First-principles data

* rhombohedral Mn₂O₃ (space group R3̄), face: (0 0 1): r2SCAN+U overpotential of oxygen evolution 0.56 V, free energy of the step from OH to O 1.79 eV, free energy of adsorbed OH 0.86 eV
* orthorhombic Fe₂CaSrO₅ (space group P2₁2₁2₁), face: (0 0 1): DFT-r2SCAN overpotential of oxygen evolution 0.57 V, free energy of the step from OH to O 1.62 eV, free energy of adsorbed OH -0.24 eV